At the r2SCAN+rVV10 level, the reaction Ta-O + H2S → Ta-SH + H-O of one molecule with one Ta-O bond in a-Ta2O5 (at one 1.94 Å Ta–O bond picked for a low product, with the attacked Ta bonded to 6 O, and the leaving O to 2 Ta at 133° to the bond, with the molecule next to it before reaction) (remark: a learned potential made the glass; other bonds change too) shows a net charge on the attacked Ta by Bader partitioning of 2.99 e, a Bader effective charge of the departing O atom of -1.14 e, a QTAIM charge of the molecule's S atom of -0.28 e and a Bader charge on the transferred H atom of 0.10 e.